First-principles data

Mn₃O₁₂Sn₄Sr [Im3̄] | PBE+U | largest atomic spin magnetic moment 4.620 μ_B
NaCrSe2 [R-3m], +3% biaxial strain in the (0001) plane, other dimensions held | PW91 | largest atomic spin magnetic moment 3.361 μ_B | strain energy 14.62 meV/atom | ⟨σ_∥⟩ (tension positive) 3.425 GPa [experiment: unstrained NaCrSe2 (R-3m): ordered moment 2.3 μB (for Cr, neutron diffraction)]
CoClBr, sheet | r2SCAN | largest atomic spin magnetic moment 2.581 μ_B
Cu₆GdIn₄Zn₂ [Immm] | PBE+U | largest atomic spin magnetic moment 6.940 μ_B
Al₄FeHgSe₈ [F4̄3m], biaxially strained by +2.25% in the (001) plane | HSE06 | largest atomic spin magnetic moment 3.538 μ_B
MnSe₂Zn [C2/m], (001) biaxial strain, ε_∥ = +2%, ε_⊥ = 0 | LDA | largest atomic spin magnetic moment 4.491 μ_B
Al₅Co₂Pd₁₁ [C2/m] | PBE | largest atomic spin magnetic moment 1.500 μ_B
O₈Ti₃V [P4̄m2] | LDA+U | largest atomic spin magnetic moment 1.098 μ_B
FeK₂O₆Se₂ [R3̄m] | r2SCAN | largest atomic spin magnetic moment 3.650 μ_B
Cs₂Li₃O₄V [Ibam] | PBE+U | largest atomic spin magnetic moment 1.820 μ_B
Br₃CsTi [P6₃/mmc], biaxially strained by +3% in the (0001) plane | PBEsol (remark: doubtful: the k-mesh, or the interpolation on it, may be too coarse) | largest atomic spin magnetic moment 1.046 μ_B
AsCeCrS [P4/nmm] | PBEsol | largest atomic spin magnetic moment 2.699 μ_B